Computed values

* (1 1 1) face-centered cubic palladium surface, 17.9 Å thick layer: MACE-MPA-0 (machine-learned potential) surface energy per unit area 1.35 J/m²; vs experiment: Pd (fcc, Fm-3m): mean surface energy 2.1 J/m²
* LiYPo2 (space group R-3m): PET-MAD-S 1.6 (machine-learned potential) shear modulus (VRH average) 16.53 GPa, aggregate Young's modulus Y (VRH) 42.47 GPa, stiffness matrix element C11 70.51 GPa, stiffness matrix element C12 20.95 GPa, stiffness matrix element C13 17.09 GPa, stiffness matrix element C33 49.46 GPa
* tetragonal ZrFeGa5 (space group P4/mmm, No. 123), neutral V_Ga center (12-fold site), periodic cell with 28 atoms: r²SCAN D(E) averaged from about 0.4 eV below to about 0.4 eV above EF 0.406 states/eV per atom
* Hf5NbIn2 (space group C2/m), Mg substituting for In, 1 in 8: r²SCAN energy of substitution 0.59 eV
* monoclinic Sr3Cu9Al2 (space group C2/m, No. 12), Ni_Cu center (4-fold site), substitution level 1/18: r²SCAN+rVV10 energy of substitution -0.06 eV
* (0 1 0) double perovskite Sr2LuNbO6 surface, 11.6 Å thick layer: MACE-MPA-0 (machine-learned potential) surface energy per unit area 1.10 J/m²
* tetragonal MgBeZn2O4 (space group I-42m, No. 121), Al_Mg center, substitution level 1/4: GGA-PBEsol power reflection coefficient at 589 nm 3.054 %, index of refraction at 589 nm 1.421, imaginary part of the refractive index at 589 nm 0.040, index of refraction at 193 nm 2.024, imaginary part of the refractive index at 193 nm 0.483
* (11-20) rhombohedral La2PAs surface (space group R-3m, No. 166), 8.5 Å thick layer: HSEsol (remark: doubtful: this k-mesh is coarse for a metal) EA 3.14 eV
* corundum-type In2O3 (space group R-3c), Cu substituting for In, 25% Cu: GGA-PBEsol total spin moment per cell 2 μ_B, maximum spin magnetic moment on a single atom 0.914 μ_B
* Al10As8BiP (space group P-4): PET-OMat-S+D3(BJ) (machine-learned potential) bulk elastic modulus 71 GPa
* (11-20) hexagonal ZrNiSi surface (space group P6_3mc, No. 186), 6.0 Å thick layer: HSE calculated Eg 0.00 eV
* (11-20) rhombohedral CoCu2Al surface (space group R3m, No. 160), 5.2 Å thick layer: PET-OMat-S (machine-learned potential) surface energy per unit area 1.55 J/m²
* rhombohedral Sc4PdNi2Zn (space group R-3m, No. 166), Mn_Sc center (next to 4 Ni, 1 Pd and 3 Zn), substitution level 1/16: r²SCAN unit cell dimension a 4.544 Å, c 22.39 Å, avg. dopant–NN distance (8 neighbors) 2.729 Å, per-atom volume change ΔV/V0 -1.229 %
* PdAuAl4 (space group P4/mmm), (101) surface, 3.4 Å film: r²SCAN (remark: doubtful) D(E) averaged from about 0.2 eV below to about 0.2 eV above EF 0.374 states/eV per atom
* tetragonal CaZrCu2 (space group P4/mmm, No. 123): HSE D(E) averaged from about 0.4 eV below to about 0.4 eV above EF 0.686 states/eV per atom
* monoclinic La3Y3P2As4 (space group C2, No. 5): PET-OMat-S (machine-learned potential) volume 26.5 Å3/atom